DFT results

formula	space group	method	net spin moment [μ_B/atom]
Ag2CdTiS4	Pmn21	r²SCAN+rVV10	0.0